Formula & Space group & Method & Valence-band separation Ev1 − Ev2 [eV] \\
\hline
HgSnI2 & R3m & r2SCAN+rVV10 & 1.65 \\
PbCuScSe3 & Cmcm & r²SCAN & 0.10 \\
YWO4Br & P-1 & r²SCAN & 0.50 \\
In2SnGeBr6 & P4mm & r2SCAN+rVV10 & 2.11 \\
Cs2NaInH6 & Fm-3m & r²SCAN & 0.89 \\
KAu(SO4)2 & C2/c & r²SCAN & 0.25 \\
CsBa2(N3)5 & Pnma & r²SCAN & 0.00 \\
K3CeBr7 & Cm & r2SCAN+rVV10 & 0.45 \\
NaAcOBr2 & P4/nmm & r2SCAN+rVV10 & 0.00 \\
SmCuPCl & R-3m & r2SCAN+rVV10 & 0.00 \\
RaLu2F8 & C2/m & r²SCAN & 0.09 \\
K2PbGeBr6 & R3 & r2SCAN+rVV10 & 1.48 \\